Computed values

compound & space group & system & theory & remark & result \\
\hline
tetragonal Cd1 Zr4 & I4/mmm, No. 139 & - & DFT (PBEsol) & doubtful & Drude plasma frequency for light polarized in the basal plane 4.005 eV \\
trigonal Hf1 S6 Ti1 Zr1 & P3m1, No. 156 & -1.5% uniaxial deformation along [11$\bar{2}$0] & rVV10 & without LO-TO splitting & ω$_{max}$(Γ) 350 cm⁻¹ \\
tetragonal Ca2 O4 V1 & I4/mmm, No. 139 & - & SevenNet-l3i5 (machine-learned potential) & without LO-TO splitting & ω$_{max}$(Γ) 598 cm⁻¹ \\
tetragonal Br4 Cs2 I2 Mn1 Sr1 & I4/mmm, No. 139 & - & DFT (PBEsol) & doubtful & CBM effective mass 1.74 m₀ \\
SrSnSO6 & P312 & - & PBEsol+D3(BJ) & - & E$_{f}$ -1.86 eV/atom \\
rhombohedral ordered Mg$_{0.5}$Zn$_{0.5}$O & R3m, No. 160 & under 2 GPa & DFT (PBEsol) & - & average volume per atom 11.7 A^3/atom \\
rhombohedral ordered InSbS$_{1.5}$Te$_{1.5}$ & R$\bar{3}$m, No. 166 & - & HSE06+D3(BJ) & doubtful & DOS within ~0.2 eV of E$_{F}$ 0.175 states/eV per atom \\
ScAlN2 & R3m & +2% biaxial strain in the (0001) plane & DFT-LDA & - & calculated minimum direct band gap 3.031 eV \\
CuAlGaO4 & Imma & - & DFT (PBEsol) & - & DOS within ~0.4 eV of E$_{F}$ 0.465 states/eV per atom; near-E$_{F}$ spin polarization -69.45 %; G$_{H}$ 57.70 GPa; VRH-averaged elastic modulus E 157.0 GPa; ω$_{max}$(Γ) of the simulation cell 686.6 cm⁻¹; maximum local spin moment 0.621 μB \\
orthorhombic Mo5 Ti1 & Cmmm, No. 65 & - & LDA (VWN) & - & DOS within ~0.2 eV of E$_{F}$ 0.482 states/eV per atom \\
orthorhombic ordered K$_{0.5}$Na$_{0.5}$CN & Pmc2$_{1}$, No. 26 & - & DFT (PBEsol) & - & average volume per atom 31.6 A^3/atom \\
C3FN & P21/m & - & r²SCAN+D3(BJ) & - & wavenumber of the lowest-lying optical phonon at the Brillouin zone centre (negative if imaginary) 59.07 cm⁻¹ \\